| formula | space group | method | net magnetic moment [μB per atom] |
|---|---|---|---|
| CsYS2 | R-3m | r²SCAN | 0.00 |
| H₈TaW₂ | No. 123 | r²SCAN | 0.00 |
| Li₄N₂Sr | No. 141 | r2SCAN+rVV10 | 0.00 |
| Y2GeBr2 | R-3m | r2SCAN+D4 | 0.00 |